{"formula": "In₃Al₂As₄Sb", "sg": "#160", "xc": "PET-MAD-S 1.6 (machine-learned potential)", "remark": "without LO-TO splitting", "highest-frequency Γ mode without LO–TO splitting [1/cm]": 371}
{"formula": "K2Na2SiO4", "sg": "C2/m", "xc": "DD-r²SCANH", "calculated lowest direct bandgap [eV]": 3.135}
{"formula": "SrAl₂Te₄", "sg": "#97", "case": "-2.25% biaxial (001) strain at constant perpendicular cell length", "xc": "r²SCAN-L", "total energy per atom referenced to zero strain [meV/atom]": 7.005, "⟨σ_∥⟩ (tension positive) [GPa]": -1.439}
{"formula": "Li₂SrOsO₆", "sg": "#225", "xc": "GGA-PBEsol", "remark": "doubtful", "effective mass of electrons [m_e]": 0.72}
{"formula": "TaTiRu6", "sg": "P4/mmm", "xc": "GGA-PBEsol", "electronic DOS in a window of about ±0.2 eV centered on the Fermi energy [states/eV per atom]": 1.185, "shear modulus (VRH average) [GPa]": 121.9, "VRH Young's modulus [GPa]": 320.6, "C11 [GPa]": 394.6, "C12 [GPa]": 237.4, "C13 [GPa]": 236.3}
{"formula": "MoCoRh₅Ge", "sg": "#47", "xc": "PET-OMat-S (machine-learned potential)", "atomic volume [Å³/atom]": 13.8}
{"formula": "InGa₃Bi₄S₄", "sg": "#1", "xc": "HSE06+D3(BJ)", "effective mass of electrons [m_e]": 0.32}
{"formula": "Ta₂NbN₃", "sg": "#190", "xc": "PET-OMat-S (machine-learned potential)", "shear modulus (VRH average) [GPa]": 175.1, "VRH Young's modulus [GPa]": 440.3, "highest zone-center phonon frequency of the computed cell [1/cm]": 663.8, "ΔH_mix relative to TaN (P6̄2m) and NbN (P6̄2m) [meV/atom]": 5.563, "VRH Poisson's ratio": 0.258, "longitudinal wave velocity of the polycrystalline aggregate [km s⁻¹]": 6.737}
{"formula": "PbCd₂SeS₂", "sg": "#8", "xc": "rev-vdW-DF2", "remark": "doubtful", "effective mass of electrons [m_e]": 0.49}
{"formula": "Sn5S2Se2Te", "sg": "R3m", "case": "+1.2% biaxial strain in the (10-10) plane", "xc": "r²SCAN", "lowest optical phonon frequency at Γ (imaginary shown as negative) [1/cm]": 27.92}
{"formula": "TiCuAu", "sg": "#107", "xc": "MACE-MPA-0 (machine-learned potential)", "remark": "without LO-TO splitting", "highest-frequency Γ mode without LO–TO splitting [1/cm]": 241}
{"formula": "TiBiTe2", "sg": "P-6m2", "xc": "rSCAN", "net magnetization [μB/atom]": 0.20}
{"formula": "Zr₄Ta₄ZnAu₃", "sg": "#107", "xc": "r²SCAN", "lowest optical phonon frequency at Γ (imaginary shown as negative) [1/cm]": 57.34}
{"formula": "LaNiO₄", "sg": "#2", "xc": "HSE", "ΔH_f [eV/atom]": -1.81}
{"formula": "AlB₂N₂P", "sg": "#119", "case": "uniaxial strain ∥ [110]: +3%", "xc": "sX-LDA", "calculated band gap [eV]": 1.67}
{"formula": "BaPt2Ga2", "sg": "I4/mmm", "xc": "r²SCAN", "ΔH_f [eV/atom]": -0.85}